First-principles data

r2SCAN+rVV10 predicts that a LiF(100) [Fm-3m]/SrS2(001) [I4/mcm] stack, lattice match 2 has an ideal work of separation of 0.200 J m⁻², a shortest distance across the interface of 2.79 Å and an interface dipole Δ of -0.168 eV.
r2SCAN+rVV10 gives a HgIn(01-12) [R-3m]/AlSb(110) [F-43m] stack a shortest distance across the interface of 2.75 Å and an interface dipole Δ of -0.529 eV.
HSE06 with spin–orbit coupling gives the interface of In0.3125Ga0.6875As0.3125Sb0.6875 with InxAl1−xAs (x = 0.25) (substrate: InP(001)) a valence band offset of the first layer with respect to the second layer of 1.05 eV and a calculated band gap E_g of the second layer of 1.75 eV.
r²SCAN predicts that the Pt3Ni/a-ZrO2 interface (remark: a learned potential made the glass) has a separated-electrode WF of 5.24 eV and a rigid work of separation of 1.74 J m⁻².
r²SCAN predicts that Heusler Co2ZrAl has a ρ of 6.98 g/cm^3, a decomposition energy ΔE_d (compound minus competing phases) of -86 meV atom⁻¹, a cohesion energy of 5.20 eV per atom and a density of states at the Fermi energy of 0.24 per eV per atom.
r²SCAN gives Hf5Ti2CuAl (Cmmm) a largest local moment of 0.68 μ_B, a μ_0M of 0.00 T, an absolute value of the spin polarization at E_F of 0.00 % and an energy of the lowest non-ferromagnetic order relative to the ferromagnetic state of -24 meV per magnetic atom.
r2SCAN+rVV10 with HSE06 band edges gives a KBr(100) [Fm-3m]/Rb2CaH4(001) [I4/mmm] stack, lattice match 2 a valence band offset of the film with respect to the substrate of -1.45 eV and a conduction band offset of the film with respect to the substrate of -0.361 eV.
r2SCAN+rVV10 gives Ru(0001)/Y2SiO5(001) a vertical distance across the interface of 1.62 Å.
r²SCAN predicts that Sc3MgO (#194) has a volume of 18.2 Å³ per atom.
r2SCAN+rVV10 predicts that a PaIr3(100) [Pm-3m]/MgO(100) [Fm-3m] stack (remark: this method failed a lab check: work of separation) has an ideal work of separation of 1.80 J m⁻².
r2SCAN+rVV10 with HSE06 band edges predicts that a Nb3Pt(100) [Pm-3n]/SrO(100) [Fm-3m] stack (remark: this method failed a lab check: a barrier's change between two metals on one substrate) has a Schottky barrier to the conduction band of 1.17 eV and a Schottky barrier to the valence band of 3.61 eV.
r2SCAN+rVV10 with HSE06 band edges gives a PrPt2(111) [Fd-3m]/Li3As(0001) [P6_3/mmc] stack (remark: this method failed a lab check: a barrier's change between two metals on one substrate; 4f levels left out) a Schottky barrier to the conduction band of 0.0486 eV and a Schottky barrier to the valence band of 1.03 eV.
r2SCAN+rVV10 with HSE06 band edges predicts that a HoRh(100) [Pm-3m]/BAs(100) [F-43m] stack, lattice match 2 (remark: this method failed a lab check: a barrier's change between two metals on one substrate; 4f levels left out) has a Schottky barrier to the conduction band of 1.23 eV and a Schottky barrier to the valence band of 0.520 eV.
r2SCAN+rVV10 predicts that a SrF2(110) [Fm-3m]/AlF3(11-20) [R-3c] stack, lattice match 2 has an ideal work of separation of 0.745 J m⁻², a shortest distance across the interface of 1.81 Å and an interface dipole Δ of -4.20 eV.
r2SCAN+rVV10 gives a ZrO2(100) [Pca2_1]/4H SiC(11-20) stack an ideal work of separation of 3.72 J m⁻², a shortest distance across the interface of 1.68 Å and an interface dipole Δ of -0.493 eV.
r2SCAN+rVV10 with HSE06 band edges predicts that an InSb(100) [F-43m]/OsSi(100) [P2_13] stack, lattice match 2 has a valence band offset of the film with respect to the substrate of -0.310 eV and a conduction band offset of the film with respect to the substrate of -1.02 eV.